## GaInZnO4 (R3m, No. 160), cobalt substituting for zinc (Co_{Zn}), ordered structure, charge state +1, 4 unpaired electrons, phonon-carrier scattering neglected, directionally averaged
HSE06 (partly with r2SCAN force constants) + T-matrix and Boltzmann transport results
remark: the same calculation in r2SCAN missed its lab check on dopants that give free carriers; the defect's scattering is probably a little low; leaves out scattering by the defect's spin or reorientation; the change in the bonds probably reaches beyond the atoms calculated; the real, disordered material conducts heat much less well
lattice thermal conductivity (LTC) with 1 × 10^17 defects/cm^3 at T = 300 K: 24.6 W/(m·K)
κL at 300 K with 1 × 10¹⁸ defects/cm³: 24.6 W/(m·K)
lattice thermal conductivity at 300 K for a defect concentration of 1 × 10¹⁹ cm⁻³: 24.3 W/(m·K)
kph (300 K, defect conc. 1e20 cm⁻³): 22.4 W/(m·K)
κ_lat(300 K) at a defect concentration of 1×10²¹ cm⁻³: 16.2 W/(m·K)

## beta-Ga2O3 (C2/m), Cd on Ga's site, octahedral Ga site, charge -1, no free-carrier scattering, 1e20 defects/cm³, averaged over directions
HSE06 (partly with r2SCAN force constants) + T-matrix and Boltzmann transport results
remark: the same calculation in r2SCAN missed its lab check on dopants that give free carriers; the defect's scattering is probably a little low
LTC at 300 K with a 20 nm boundary MFP: 5.02 W/(m·K)
LTC at 300 K with a 100 nm boundary MFP: 7.64 W/(m·K)
LTC at 300 K with a 1000 nm boundary MFP: 11.2 W/(m·K)

## ZnSe, fluorine substituting for selenium (F_{Se}), charge state +1, off-center F, free-carrier scattering neglected, defect concentration 1×10²⁰ cm⁻³
r2SCAN + T-matrix and Boltzmann transport results
remark: this method missed its lab check on dopants that give free carriers; rough, as a distortion around the defect is nearly unstable
κL (300 K, defect mass perturbation only): 16.8 W/(m·K)

## bixbyite In2O3 (Ia-3, No. 206), lithium substituting for indium (Li_{In}), In site of C2 symmetry, charge state +1, 1 unpaired electrons, carrier scattering excluded, 1×10^20 cm^-3 defects
HSE06 (partly with r2SCAN force constants) + T-matrix and Boltzmann transport results
remark: the same calculation in r2SCAN missed its lab check on dopants that give free carriers; the defect's scattering is probably a little low; leaves out scattering by the defect's spin or reorientation; rough, as an atom is too loosely held to be harmonic
LTC at 300 K with a 20 nm boundary MFP: 3.18 W/(m·K)
LTC at 300 K with a 100 nm boundary MFP: 4.89 W/(m·K)
LTC at 300 K with a 1000 nm boundary MFP: 7.92 W/(m·K)

## cubic BAs (F-43m), interstitial P, charge +1, no free-carrier scattering
HSE06 (partly with r2SCAN force constants) + T-matrix and Boltzmann transport results
remark: the same calculation in r2SCAN missed its lab check on dopants that give free carriers; rough, as it's largely extrapolated to long waves; from a small supercell, whose images affect the defect strongly
κ_lat(300 K) at a defect concentration of 1×10²¹ cm⁻³: 18.3 W/(m·K)

## monoclinic HfO2 (P2_1/c, No. 14), arsenic substituting for oxygen (As_{O}), mean over crystal directions, 1×10²⁰ cm⁻³ defects of net charge +1, arsenic displaced on relaxation to a quasi-interstitial position by the empty threefold oxygen site, scattering by free electrons and holes omitted
r2SCAN + T-matrix and Boltzmann transport results
remark: this method missed its lab check on dopants that give free carriers; the defect's scattering is probably a little low; the host's anharmonic force constants fit less well than usual
LTC at 300 K with a 20 nm boundary MFP: 4.34 W/(m·K)
LTC at 300 K with a 100 nm boundary MFP: 6.13 W/(m·K)
LTC at 300 K with a 1000 nm boundary MFP: 8.23 W/(m·K)

## beta-SiC, interstitial chromium atom (Cr_{i}), q = +1, S = 5/2, without phonon–carrier scattering, n_def = 1×10²⁰ cm⁻³
HSE06 (partly with r2SCAN force constants) + T-matrix and Boltzmann transport results
remark: the same calculation in r2SCAN missed its lab check on dopants that give free carriers; the defect's scattering is probably a little low; leaves out scattering by the defect's spin or reorientation; may not be converged in the phonon mesh
LTC at 300 K with a 20 nm boundary MFP: 27.7 W/(m·K)
LTC at 300 K with a 100 nm boundary MFP: 56.9 W/(m·K)
LTC at 300 K with a 1000 nm boundary MFP: 100 W/(m·K)

## diamond (C), substitutional molybdenum impurity (Mo_{C}), charge state +2, off-center Mo, free-carrier scattering neglected, defect concentration 1×10²⁰ cm⁻³
r2SCAN + T-matrix and Boltzmann transport results
remark: this method missed its lab check on dopants that give free carriers
LTC at 300 K with a 20 nm boundary MFP: 55.9 W/(m·K)
LTC at 300 K with a 100 nm boundary MFP: 128 W/(m·K)
LTC at 300 K with a 1000 nm boundary MFP: 211 W/(m·K)

## InAs, Br at the As position, charge state +2, free-carrier scattering neglected, defect concentration 1 × 10²⁰ cm⁻³
PBEsol (partly with r2SCAN force constants) + T-matrix and Boltzmann transport results
remark: the same calculation in r2SCAN missed its lab check on dopants that give free carriers; the defect's scattering is probably a little low; the host's gap nearly or wholly closes in this functional
lattice thermal conductivity at 300 K with defect scattering from force-constant changes only: 11.9 W/(m·K)

## wurtzite ZnO (P63mc), N on O's site, neutral, 1 unpaired electron, averaged over directions
r2SCAN + T-matrix and Boltzmann transport results
remark: this method missed its lab check; leaves out scattering by the defect's spin or reorientation; the change in the bonds probably reaches beyond the atoms calculated
lattice thermal conductivity (LTC) with 1 × 10^17 defects/cm^3 at T = 300 K: 48.1 W/(m·K)
κL at 300 K with 1 × 10¹⁸ defects/cm³: 48.0 W/(m·K)
lattice thermal conductivity at 300 K for a defect concentration of 1 × 10¹⁹ cm⁻³: 47.3 W/(m·K)
kph (300 K, defect conc. 1e20 cm⁻³): 41.8 W/(m·K)
κ_lat(300 K) at a defect concentration of 1×10²¹ cm⁻³: 22.9 W/(m·K)

## GaSb, oxygen substituting for antimony (O_{Sb}), charge state -1, off-center O, free-carrier scattering neglected, defect concentration 1×10²⁰ cm⁻³
PBEsol (partly with r2SCAN force constants) + T-matrix and Boltzmann transport results
remark: the same calculation in r2SCAN missed its lab check on dopants that give free carriers; from a small supercell, whose images affect the defect strongly; the host's gap nearly or wholly closes in this functional; sensitive to a small gap between the defect's levels
κL (300 K, defect mass perturbation only): 22.6 W/(m·K)

## wurtzite GaN (P63mc), interstitial Fe, charge +1, 3 unpaired electrons, no free-carrier scattering, 1e20 defects/cm³
HSE06 (partly with r2SCAN force constants) + T-matrix and Boltzmann transport results
remark: the same calculation in r2SCAN missed its lab check on dopants that give free carriers; the defect's scattering is probably a little low; leaves out scattering by the defect's spin or reorientation
300 K lattice thermal conductivity k⊥c: 118 W/(m·K)
lattice thermal conductivity along the c axis at 300 K: 106 W/(m·K)

## zinc-blende BP (F-43m), W on B's site, neutral, 1 unpaired electron, 1e20 defects/cm³
HSE06 (partly with r2SCAN force constants) + T-matrix and Boltzmann transport results
remark: the same calculation in r2SCAN missed its lab check; leaves out scattering by the defect's spin or reorientation; rough, as its electronic state depends on the k-points; the force constants are rough
κL (300 K, defect mass perturbation only): 133 W/(m·K)
lattice thermal conductivity at 300 K with defect scattering from force-constant changes only: 194 W/(m·K)

## AlSb, manganese substituting for aluminum (Mn_{Al}), charge state -1, 5 unpaired electrons, free-carrier scattering neglected
r2SCAN + T-matrix and Boltzmann transport results
remark: this method missed its lab check on dopants that give free carriers; the defect's scattering is probably a little low; leaves out scattering by the defect's spin or reorientation
lattice thermal conductivity (LTC) with 1 × 10^17 defects/cm^3 at T = 300 K: 62.7 W/(m·K)
κL at 300 K with 1 × 10¹⁸ defects/cm³: 61.7 W/(m·K)
lattice thermal conductivity at 300 K for a defect concentration of 1 × 10¹⁹ cm⁻³: 54.3 W/(m·K)
kph (300 K, defect conc. 1e20 cm⁻³): 31.7 W/(m·K)
κ_lat(300 K) at a defect concentration of 1×10²¹ cm⁻³: 12.3 W/(m·K)

## AlN, silver substituting for aluminum (Ag_{Al}), q = +1, S = 3/2, n_def = 1×10²⁰ cm⁻³, without phonon–carrier scattering, orientational average
HSE06 (partly with r2SCAN force constants) + T-matrix and Boltzmann transport results
remark: the same calculation in r2SCAN missed its lab check on dopants that give free carriers; leaves out scattering by the defect's spin or reorientation; from a small supercell, whose images affect the defect strongly
κL (300 K, defect mass perturbation only): 147 W/(m·K)

## ZnTe, interstitial hydrogen atom (H_{i}), 1×10²⁰ cm⁻³ of defects in the -1 charge state, neglecting phonon-carrier scattering
HSE06 (partly with r2SCAN force constants) + T-matrix and Boltzmann transport results
remark: the same calculation in r2SCAN missed its lab check on dopants that give free carriers; the defect's scattering is probably a little low; rough, as an atom is too loosely held to be harmonic
κL (300 K, massless defect, IFC perturbation only): 6.81 W/(m·K)